Computed values

formula	case	theory	remark	lowest-formation-energy charge state with the Fermi level at the valence band edge of amorphous In3GaZn2O8 [e]	equilibrium defect charge in the n-type limit, E_F = E_C of amorphous In3GaZn2O8 [e]
interstitial O near the a-Al2O3/a-In3GaZn2O8 interface	2.8 Å inside amorphous In3GaZn2O8 from interface 1, coordinated by 1 In, 1 O and 1 Zn in the +2 charge state and by 1 Al, 2 In and 1 Zn in the -2 state	r2SCAN meta-GGA	one site in one model; shallow levels aren't counted; its depth differs with its charge	1	-2